{"formula": "(101) surface of α-cristobalite SiO2 with 4.9 NH2 groups per nm²", "case": "band of the N-H stretch of weakly hydrogen-bonded NH2 bonded to Hf and Si (one mode per cell) at the reacting site after the step N-H* + HfCl4 → N-HfCl3* + HCl, 1.6 nm² per periodic cell", "xc": "r2SCAN+rVV10", "remark": "not checked against measurements; one of several forms of this termination; the product may have lower forms", "infrared intensity (per cell, field normal to the surface) [km/mol]": 0.0}